Computed values

* a free-standing (001) film of 6 cation layers cut from tetragonal (P42/nmc) Hf0.5Zr0.5O2, indexed on a 3.6 × 3.6 × 5.2 Å cell, Hf and Zr in alternate planes, with 2 H2O taken up on each face per 26 Å² cell: r2SCAN+rVV10 (remark: not checked against measurements; it may have no barrier to the lower form; only metastable) mean bond length of OH bound to 2 cations (at the surface) 2.21 Å, mean Bader charge of OH bound to 2 cations (at the surface) -0.70 e, mean bond length of H2O bound to 1 cation (at the surface) 2.35 Å, mean Bader charge of H2O bound to 1 cation (at the surface) 0.01 e
* freestanding anatase (I41/amd) TiO2 (001) slab with 6 cation layers, 2×2 slab, coverage of 8 H2O per 57 Å² on each face: r2SCAN+rVV10 (remark: not checked against measurements) mean bond length of OH bound to 2 cations (at the surface) 2.05 Å, mean Bader charge of OH bound to 2 cations (at the surface) -0.65 e, mean Bader charge of H2O bound to no cations (at the surface) 0.01 e, mean bond length of H2O bound to 1 cation (at the surface) 2.12 Å, mean Bader charge of H2O bound to 1 cation (at the surface) 0.01 e